Simulation summary

r2SCAN+D3(BJ) gives ordered CdS0.25Te0.75 (P3m1) a mean atomic volume of 32.1 Å3/atom.